DFT results

Co2FeGeO6 (space group R3), at 300 K | r²SCAN+U | frequency at 50% cumulative lattice thermal conductivity for 100 nm grains 115 cm⁻¹ | frequency at 90% cumulative lattice thermal conductivity for 100 nm grains 235 cm⁻¹
VSbSe3 (space group Pnma, no. 62), temp. 600 K | r²SCAN+rVV10 | frequency at 50% cumulative lattice thermal conductivity for 100 nm grains 47 cm⁻¹ | frequency at 90% cumulative lattice thermal conductivity for 100 nm grains 112 cm⁻¹
ScGeSbO6 (space group P42nm, no. 102), temp. 300 K | DFT-r2SCAN | frequency at 50% cumulative lattice thermal conductivity for 100 nm grains 125 cm⁻¹ | frequency at 90% cumulative lattice thermal conductivity for 100 nm grains 297 cm⁻¹
LaAgGeTe3 (space group P21/m), at 300 K | r²SCAN+rVV10 | frequency at 50% cumulative lattice thermal conductivity for 100 nm grains 36 cm⁻¹ | frequency at 90% cumulative lattice thermal conductivity for 100 nm grains 100 cm⁻¹
LaMg2ZnP3 (lanthanum magnesium zinc phosphide) (space group P63/mmc, no. 194), temp. 600 K | DFT-r2SCAN | frequency at 50% cumulative lattice thermal conductivity for 100 nm grains 82 cm⁻¹ | frequency at 90% cumulative lattice thermal conductivity for 100 nm grains 183 cm⁻¹
BaCa2As2 (barium calcium arsenide) (space group P-3m1, no. 164), temp. 300 K | r²SCAN+rVV10 | frequency at 50% cumulative lattice thermal conductivity for 100 nm grains 60 cm⁻¹ | frequency at 90% cumulative lattice thermal conductivity for 100 nm grains 125 cm⁻¹
La4O4Se3 (space group Amm2, no. 38), temp. 300 K | DFT-r2SCAN | frequency at 50% cumulative lattice thermal conductivity for 100 nm grains 67 cm⁻¹ | frequency at 90% cumulative lattice thermal conductivity for 100 nm grains 316 cm⁻¹
strontianite (SrCO3) (space group Pnma, no. 62), temp. 300 K | DFT-r2SCAN | frequency at 50% cumulative lattice thermal conductivity for 100 nm grains 80 cm⁻¹ | frequency at 90% cumulative lattice thermal conductivity for 100 nm grains 183 cm⁻¹